DFT results

compound & case & theory & remark & free-surface segregation energy from a substitutional site in bulk RuAl (negative if bound) (antisite atom on the TiN fracture surface) [eV] \\
\hline
Ru-site Al at the commensurate RuAl(110)/TiN(111) heterointerface, Ti-terminated on the TiN side & one antisite atom per 1.64 nm², matched at 13:21 surface cells, rotated by 11.3°, TiN strained by 1.7% and -1.2% & r2SCAN & not checked against measurements; an idealized interface, with no sites tried inside the TiN; the conductor would break within itself first & 0.76 \\